- Zn substitutional at the Hf site of freestanding single-layer 1T-HfS2: r2SCAN+rVV10 (remark: one charge is never the lowest in HSE06 (negative U); such values missed their lab check) (1+/2+) charge transition level above the VBM 0.17 eV, (1+/2+) charge transition level below the CBM 1.45 eV, (+2/+1) charge transition level relative to the vacuum level -6.54 eV, (0/1+) charge transition level above the VBM -0.19 eV, (0/1+) charge transition level below the CBM 1.81 eV, (+1/0) charge transition level relative to the vacuum level -6.90 eV
- InGaZnO4 (P2/m), O_i–O_i center, ordered cation arrangement, net magnetization 1 μB (q = -1), 0 μB (q = -2): HISS (remark: one charge is never the lowest (negative U); the pair isn't bound at some charges; this method missed its lab check) (2-/1-) charge transition level above the VBM 2.53 eV, (2-/1-) charge transition level below the CBM 1.51 eV
- zinc-blende GaP, H_i, total magnetic moment 0 μB for q = +1 and 1 μB for q = 0, metastable configuration at q = +1: HISS (remark: one charge is never the lowest (negative U); this method missed its lab check) (0/1+) charge transition level above the VBM 1.42 eV, (0/1+) charge transition level below the CBM 1.12 eV
- GaAlSb2 (P-4m2), Mg_Ga, alloy with ordered site occupancies: r2SCAN+rVV10 with HSE06 band edges + a hydrogenic model with r2SCAN's band mass (remark: spin-orbit coupling matters here, and is left out; this method missed its lab check) (1-/0) charge transition level above the VBM 0.02 eV, (1-/0) charge transition level below the CBM 1.07 eV
- CuAu-I ordered InGaAs2 (P-4m2), Cu on Ga's site, net spin 1 μB at charge -1 and 0 μB at charge -2: DD-r2SCAN (2-/1-) charge transition level above the VBM 0.53 eV, (2-/1-) charge transition level below the CBM 0.12 eV
- platinum ad-atom on a free-standing InSe sheet one layer thick: hybrid DFT (HSE06) (remark: a charge is only barely stable; such values missed their lab check) (0/1+) charge transition level above the VBM 0.13 eV, (0/1+) charge transition level below the CBM 2.14 eV, (+1/0) charge transition level relative to the vacuum level -6.30 eV
- hafnon (HfSiO4), Sc_Hf, N↑ − N↓ equivalent to 2 μB at q = +1 and 1 μB at q = 0: DD-r2SCAN (remark: the same atoms are lower as another defect) (0/1+) charge transition level above the VBM 0.88 eV, (0/1+) charge transition level below the CBM 7.70 eV
- ZnTe (F-43m), Co_Zn, ground-state configuration in each charge state: hybrid DFT (HSE06) (remark: not checked against measurements) (1-/0) charge transition level above the VBM 1.63 eV, linear pressure coefficient of ε(0/-1) − E_VBM -31 meV/GPa, ∂(E_CBM − ε(0/-1))/∂P 140 meV/GPa
- Ni interstitial in a-Hf2Si2O5N2, cell average, taking the minimum-energy configuration from each cell: DFT (r2SCAN) (remark: not checked against measurements; a learned potential made the glass; charge or spin leaves the guest in some cells; inside a band) (2+/3+) charge transition level above the VBM -0.17 eV
- tetragonal PbTiO3 (P4mm), Ni_Ti: DD-RSH-CAM (remark: less sure for a partly filled d or f shell; a lower state may be missing; this method missed its lab check) (3-/2-) charge transition level above the VBM 3.00 eV, (3-/2-) charge transition level below the CBM 0.86 eV
- F_Se in free-standing monolayer Janus 2H-WSSe: hybrid DFT (HSE06) (remark: a charge is only barely stable; such values missed their lab check) (1-/0) charge transition level above the VBM 2.10 eV, (1-/0) charge transition level below the CBM 0.14 eV, (0/-1) charge transition level relative to the vacuum level -3.72 eV
- rhombohedral LaAlO3, W_i: hybrid DFT (HSE06) (remark: a lower state may be missing; spin-orbit coupling matters here, and is left out; less sure for a partly filled d or f shell; r2SCAN misplaces the host's 4f levels; an unsure finite-size correction; the host's gap may be too narrow; the guest may have taken a host atom's site; this method missed its lab check) (5+/6+) charge transition level above the VBM 2.15 eV, (5+/6+) charge transition level below the CBM 3.33 eV
- Si substitutional at the Se site of freestanding single-layer 1T-HfSe2: dielectric-dependent range-separated hybrid r2SCAN (remark: depends on the cell's size; such values missed their lab check) (1-/0) charge transition level above the VBM 1.23 eV, (1-/0) charge transition level below the CBM 0.82 eV, (0/-1) charge transition level relative to the vacuum level -5.26 eV
- monoclinic ZrO2 (P2_1/c), F_O–Ti_Zr center, ground-state configuration in each charge state: DFT (r2SCAN) (remark: not checked against measurements) (0/1+) charge transition level above the VBM 3.01 eV, linear pressure coefficient of ε(+1/0) − E_VBM 14 meV/GPa, ∂(E_CBM − ε(+1/0))/∂P -13 meV/GPa
- rutile MgF2 (P4_2/mnm), Pb_Mg: G₀W₀@r2SCAN + r2SCAN relaxation energies (remark: spin-orbit coupling matters here, and is left out; an unsure finite-size correction; the host's gap may be too narrow; not converged with the cell's size; not checked against measurements) (1+/2+) charge transition level above the VBM 3.62 eV
- BiSbTe3 (P2/m), interstitial Li, an ordered alloy: r2SCAN+rVV10 with HSE06 band edges + a hydrogenic model with r2SCAN's band mass (remark: an unsure finite-size correction; a lower state may be missing; spin-orbit coupling matters here, and is left out; this method missed its lab check) (0/1+) charge transition level above the VBM 0.60 eV, (0/1+) charge transition level below the CBM 0.00 eV